[r2SCAN (VASP)] gold (space group No. 225), substitutional Sn solute on the Au site at a coherent (111) twin boundary (remark: this method missed its lab check): change in the fault energy per 1% of sites (estimated for a dilute random solution) = -1.5 mJ/m²